- free-standing (110) slab of tetragonal (P42/nmc) HfO₂ with 6 cation layers, Miller indices referred to a 3.6 × 3.6 × 5.2 Å cell, 3 H₂O adsorbed per 26 Å² surface cell on each side: HSE06 on r2SCAN+rVV10 geometries (remark: not checked against measurements; some molecules are loosely bound and turn easily; sensitive to the arrangement of H; the k-mesh can miss a band edge) electron affinity (from the bulk band edge, mean of both faces) 0.55 eV